Computed values

a mean-field microkinetic model on optB88-vdW//rev-vdW-DF2 (worse than guessing on published processes) gives HfSi growth by thermal ALD from sequential pulses of HfCl<sub>4</sub> and Si<sub>3</sub>H<sub>8</sub> on Si-terminated HfSi(210) (indexed with b < c < a) (doses: 10 Pa for 2 s then 100 Pa for 10 s, with 5 s purges) (remark: this model missed its lab check; no growth of HfSi; that may be false, as this functional puts deposition too far uphill) a net growth per cycle (GPC) of Hf at 100 °C of 0.00 atoms/nm², a net growth per cycle (GPC) of Si at 100 °C of 0.00 atoms/nm², a net growth per cycle (GPC) of Hf at 200 °C of 0.00 atoms/nm², a net growth per cycle (GPC) of Si at 200 °C of 0.00 atoms/nm², a net growth per cycle (GPC) of Hf at 300 °C of 0.00 atoms/nm² and a net growth per cycle (GPC) of Si at 300 °C of 0.00 atoms/nm².